Compound	Space group	Case	Functional	Remark	Result	expt.
Cd2SSe	I212121	neutral V_Se (site 1 of 2), 32-atom supercell, elemental reference states	r2SCAN+rVV10	doubtful: it includes the strain energy of another functional's geometry	formation energy 3.14 eV	-
SrAl4O7	C2/c	Au_Al (site 1 of 2), 1-in-8 replacement	r2SCAN+rVV10	-	substitution energy 9.62 eV	-
VSe2H	R3m	sheet, 1 layer	LDA	-	computed band gap 1.47 eV	-
double perovskite Ba2ZnWO6	-	Ta_W, 1-in-4 replacement	r2SCAN	doubtful	substitution energy -0.28 eV	-
BaRh2Sb	R-3m	Si_Sb, 1-in-8 replacement	HSE06	-	density of states within about 0.4 eV of the Fermi level 0.276 states/eV per atom	-
RuSe2	C2/m	-	LDA	-	computed band gap 0.00 eV	RuSe2 (Pa-3): band gap = 0.9 eV
Mg2Au3Ag4	C2/m	-	PBEsol	-	volume 16.9 Å³ per atom	-
YNi2B2C	I4/mmm	(100) slab, 7.0 Å thick layer	LDA	-	work function 4.36 eV	-
FrZnBi	-	(11-20)-oriented slab, slab thickness of about 9 Å	PBEsol	-	electron affinity 2.76 eV	-
orthorhombic MgSiN2	Pna21	Se_N (site 2 of 2), 12.5% Se doping	PBEsol+D3(BJ)	-	net spin moment of the cell 0.982 μB; largest spin moment on one atom 0.137 μB	-
Ag3MnF7	Cm	-	PET-OMat-S (machine-learned potential)	-	volume 15.0 Å³ per atom	-
In3Ga3SeTe5	Cm	-	mBEEF	-	hole mass (harmonic mean over directions) 0.436 m_e	-